DFT results

KGaSnSeS3 in P1, No. 1 (in the KGaGeSeS3 lattice) was studied in HSE06 hybrid DFT, where its lowest optical phonon at the zone centre (negative if imaginary) equals 59.26 cm⁻¹.